First-principles data

Calculations on La8SnSb3Te4 (R-3m) with r2SCAN+rVV10 yield an absorptive part of the interband relative permittivity at 0.5 eV of 1.2, an absorptive part of the interband relative permittivity at 0.75 eV of 0.54, an absorptive part of the interband relative permittivity at 1 eV of 0.63, an absorptive part of the interband relative permittivity at 1.25 eV of 3.4, an absorptive part of the interband relative permittivity at 1.5 eV of 5.4 and an absorptive part of the interband relative permittivity at 2 eV of 6.4. Calculations on Ta3Nb7 (C2/m) with r2SCAN yield an absorptive part of the interband relative permittivity at 3 eV of 19 and an absorptive part of the interband relative permittivity at 5 eV of 24. Calculations on La2Rh4CuGa3 (P-4m2) with r2SCAN yield an absorptive part of the interband relative permittivity at 3 eV of 15 and an absorptive part of the interband relative permittivity at 5 eV of 5.4. With r2SCAN, we obtain for YNi5Sb3 (Cmcm) an absorptive part of the interband relative permittivity at 3 eV of 12 and an absorptive part of the interband relative permittivity at 5 eV of 8.3. With r2SCAN, we obtain for ScNiRuGa (F-43m) an absorptive part of the interband relative permittivity at 3 eV of 17 and an absorptive part of the interband relative permittivity at 5 eV of 15. With r2SCAN, we obtain for ScPt12Sn3 (P4/mmm) an absorptive part of the interband relative permittivity at 3 eV of 19 and an absorptive part of the interband relative permittivity at 5 eV of 8.0. Calculations on MgZrHg2 (P4/mmm) with r2SCAN yield an absorptive part of the interband relative permittivity at 0.5 eV of 41, an absorptive part of the interband relative permittivity at 0.75 eV of 42, an absorptive part of the interband relative permittivity at 1 eV of 40, an absorptive part of the interband relative permittivity at 1.25 eV of 16, an absorptive part of the interband relative permittivity at 1.5 eV of 16 and an absorptive part of the interband relative permittivity at 2 eV of 20. Calculations on InSn2Bi (I4/mmm) with r2SCAN+rVV10 yield an absorptive part of the interband relative permittivity at 3 eV of 3.8 and an absorptive part of the interband relative permittivity at 5 eV of 3.0.